First-principles data

crystal; space group; case; theory; volume [Å³ per atom]
ordered In0.25Ga0.75Te0.75Se0.25; P3m1; biaxially strained by -1.5% in the (0001) plane; r²SCAN+D3(BJ); 29.6
AsSI (arsenic sulfoiodide); P21/m; -; rVV10; 29.9